First-principles data

We ran r2SCAN meta-GGA on Rh2SnP [P21/c] and found that its Fermi-level density of states is 0.18 per eV per atom.